BrCl3Fr6H2 [Cm, No. 8], +3% biaxial strain in the (100) plane, other dimensions held / r2SCAN (remark: without LO-TO splitting) / maximum zone-center phonon frequency (no LO-TO splitting) 505 1/cm